DFT results

Na2GeTeS4 (I-4, #82); r2SCAN; energy above hull (E_hull): 65 meV atom⁻¹; atomization energy per atom: 3.21 eV per atom; mass per unit volume: 3.32 g cm⁻³; formation enthalpy with spin-orbit coupling: -0.700 eV per atom